{"compound": "Co2NiCu", "space_group": "#8", "method": "GGA-PBEsol", "mean distance from the Ni site to its 12 nearest neighbours [Å]": 2.473}